Computed values

| formula | symmetry | case | theory | remark | result |
|---|---|---|---|---|---|
| amorphous In-Ga-Zn-O (In:Ga:Zn = 1:2:1) | - | O atom (neighbours Ga at 1.82 Å (which has 4 O), Ga at 1.85 Å (4 O), Zn at 1.97 Å (4 O)), pristine structure from quench run 5, 1 eV line broadening, absolute energy scale set by the measured peak of ZnO | r2SCAN with half a core hole | not checked against measurements; a learned potential made the glass | maximum cross-section σ_max of the 1st of 4 O K-edge absorption peaks 1.10 Mb; oxygen K-edge photoabsorption cross section at peak 2 of 4 1.14 Mb; O K-edge XAS peak height (absolute cross section, 3rd of 4 peaks) 0.89 Mb; photoabsorption cross-section σ at O K-edge peak 4 of 4 0.56 Mb |
| Si dangling bond with back-bonds to two Si and one Ge near the interface between SiO2 and Si0.75Ge0.25(110) pseudomorphic to Si | - | 0.8 Å into the Si0.75Ge0.25 from interface 2, total charge +1, reaction: Si-H + H in a bond of the channel → bare Si + H2 | r2SCAN + harmonic transition-state theory | one path at one site in one model; only H's modes are counted; no tunnelling; the same calculation in HSE06 missed its lab check | k_r,H/k_r,D at 125 °C 2.7; k_r,H/k_r,D at 400 °C 2.2 |
| the reaction Ti(C6H6)2(g) + 14 H2(g) + 2 SiH4(g) → TiSi2(s) + 12 CH4(g) | - | - | ωB97M(2) with measured sublimation enthalpies and rev-vdW-DF2's formation energy of the solid | the same calculation in ωB97M-V missed its lab check | ΔH(298 K) of reaction -13.66 eV |
| amorphous In-Ga-Zn-O (In:Ga:Zn = 1:4:1) | - | O atom (bonded to 2 In, 1 Ga and 1 Zn; to 1 In, 1 Ga and 1 Zn without the defect; 3.81 Å from the defect) at an O vacancy holding one H (charge -1; as H on metal; the missing O was bonded to 1 In, 1 Ga and 1 Zn; nearest metals Zn at 2.2 Å, Ga at 2.2 Å, In at 2.5 Å, Ga at 2.8 Å and Zn at 3.1 Å) | r²SCAN | such values missed their lab check; a learned potential made the glass; it may ionize in a larger cell; metals trap two of the electrons, and in HSE06 such forms are almost never as stable as charge +1 | ¹⁷O NMR quadrupolar coupling parameter C_Q -4.21 MHz; electric-field-gradient (EFG) asymmetry η 0.53 |
| Ni substituting for Cu at the Σ5 (210)[001] symmetric tilt grain boundary in fcc Cu | - | one Ni atom per 0.14 nm² of boundary, pulled along its normal at 0 K with the lateral lattice held, 30-site bicrystal 3.6 Å across at its narrowest with boundaries 12 Å apart | r²SCAN | not checked against measurements; the boundary hardly binds this guest, so it's unlikely to reach this coverage; too small to tell from the scatter between runs | relative change in theoretical tensile strength from the clean GB -0.8 % |
| Al4Sb3As | P-43m | Ni on Al's site, an ordered alloy | DD-RSH-CAM | this method missed its lab check | upper limit of the stable charge-state range 0.00 e; lowest stable defect charge state -1 e |
| O vacancy next to 2 substitutional N on 2 neighboring O sites, near the interface of amorphous Al2O3 on amorphous InGaZnO4 | - | at a depth of 0.6 Å in amorphous Al2O3 from interface 1 | TASK | one site in one model; involves a charge at which two N have bonded as N2 or its anion; includes a wider rearrangement of the stack; an unsure charge correction; the same calculation in HSE06 missed its lab check | (+6/0) charge transition level above the a-InGaZnO4 VBM 1.60 eV |
| clean W(110) | - | ordered monolayer of the thiol C6HF5S (R-SH → RS* + ½ H2, R = pentafluorophenyl) | BEEF-vdW on rev-vdW-DF2 geometries | not checked against measurements; a small difference, which magnifies errors; at one density or more, a packing with broken molecules is lower, so the layer may not last | energy change per molecule added on taking the packing density from 2.83 to 3.54 per nm² (negative if energy is released) -2.8 eV; energy change per molecule added on taking the packing density from 3.54 to 4.04 per nm² (negative if energy is released) -1.8 eV |
| amorphous In-Ga-Zn oxide (In:Ga:Zn = 5:1:6) | - | O atom (bonded to 3 In; to 4 In without the defect; 3.64 Å from the defect) at an O vacancy (charge 0; the missing O was bonded to 3 In; nearest metals In at 1.5 Å, In at 2.2 Å, In at 2.6 Å, In at 3.5 Å and Zn at 3.5 Å) | LAK on r2SCAN geometries | such values missed their lab check; a learned potential made the glass; includes a lasting rearrangement of the glass | ¹⁷O NMR quadrupolar coupling parameter C_Q 4.68 MHz |
| tetragonal Hf0.5Zr0.5O2:Al,P (P42/nmc, 6.25% Al and 6.25% P relative to all cations) | - | 0 GPa, Hf14Zr14Al2P2O64 quasirandom supercell, single configuration | HSE | not checked against measurements; the tetragonal cell is distorted, and is tetragonal only on average | calculated E_g (counting any defect levels) 5.83 eV |
| gaseous Zr(MeCp)2(OMe) | - | name: methoxobis(methylcyclopentadienyl)zirconium | binary-encounter-Bethe (BEB) theory on G0W0 levels//ωB97X-D3(BJ) | not checked against measurements | total EI cross section (50 eV) 39.7 Å²; total EI cross section (70 eV) 41.5 Å²; total EI cross section (100 eV) 40.0 Å²; total EI cross section (200 eV) 31.4 Å²; total EI cross section (500 eV) 18.3 Å²; total EI cross section (1000 eV) 11.0 Å² |
| pristine m-HfO2(001) | - | ordered monolayer of the thiol C6H5F9S (R-SH → RS* + H*, R = 1H,1H,2H,2H-perfluorohexyl, H* on a surface anion), areal density 3.79 nm⁻², 1-molecule supercell | rev-vdW-DF2 | this kind of calculation missed its lab check; such changes were mostly too negative; the surface may rebuild to a lower form | coating-induced vacuum level shift without band bending 0.32 eV |
| rutile (TiO2) | - | Os substitutional on Ti, spin magnetic moments of 3 and 2 μB in charge states +1 and 0, respectively | HSE06 + one-dimensional multiphonon theory | the carrier changes its orbital on the way; depends on the cell's size; from an extrapolated curve; other routes probably dominate; such values missed their lab check badly, and real capture can be far faster | direct nonradiative multiphonon electron capture cross section at T = 300 K, initial charge state +1 5.3e-15 cm²; direct nonradiative multiphonon electron capture cross section at T = 150 K, initial charge state +1 7.6e-15 cm²; direct nonradiative multiphonon electron capture cross section at T = 450 K, initial charge state +1 4.3e-15 cm²; electron trapping coefficient at 300 K via direct multiphonon emission, trap charge state +1 prior to capture 6.6e-08 cm³/s; activation energy of the electron capture cross-section near 300 K, charge state +1 -0.01 eV |
| wurtzite GaN | - | F substitutional on N next to an In substitutional on Ga, charge +1, spin 1/2, about Cs symmetry, nucleus: Ga with 3 N at 1.90 to 1.91 Å and 1 F at 2.10 Å, 3.33 Å from the atom with the most spin, mean of 2 alike | HSE | this charge is never the stable one | ⁶⁹Ga quadrupole coupling constant 77.4 MHz; EFG asymmetry (V_xx − V_yy)/V_zz 0.05; net spin within the atom's Voronoi cell 0.044 electrons; site-projected net spin of s character (PAW sphere) 0.003 electrons; integrated p spin density inside the atomic PAW sphere 0.015 electrons; d-projected spin magnetization within the atom's PAW sphere 0.002 electrons |
| clean α-Al2O3(0001) | - | C atom (bonded to 3 H and Al, and to Al of the surface; one of 2 alike) of intact adsorbed AlMe2(OiPr), at a coverage of 0.73/nm² | r2SCAN ΔSCF on r2SCAN+rVV10 geometries | not checked against measurements; at best metastable, as a reacted form is lower | ΔE_B(C 1s) relative to gaseous Me2AlOiPr (reference C bound to 3 H and Al) -0.07 eV |
| regular Si–O bond near the m-HfO2(001)/a-SiO2 interface | - | 0.6 Å into the amorphous SiO2 from interface 1, total charge 0, reaction: Si-O + HF → Si-F + H-O | r²SCAN | one path at one site in one model; the bonds that change differ from those named; an end point may not be fully relaxed; the path dips below its end; only H's modes are counted, with one too many at the saddle; not checked against measurements | forward-barrier shift from zero-point motion with hydrogen -0.035 eV; zero-point correction to the forward migration or reaction barrier for ²H -0.025 eV; zero-point shift of the backward barrier, protium -0.036 eV; ZPE correction to the reverse activation energy (D) -0.025 eV; zero-point vibrational energy (ZPVE) correction to the energy of reaction, with H 0.001 eV; ZPE(final state) − ZPE(initial state), D isotope 0.001 eV |